First-principles data

| crystal | symmetry | functional | mass per unit volume [g/cm³] | average nearest-neighbor distance ⟨d_NN⟩ [Å] | unit cell dimension a [Å] | lattice parameter b [Å] | cell parameter along the c axis [Å] | β angle of the conventional unit cell [degrees] |
|---|---|---|---|---|---|---|---|---|
| In7GaS8 | Cm | rev-vdW-DF2 | 4.542 | 2.505 | 32.73 | 3.855 | 6.688 | 101.8 |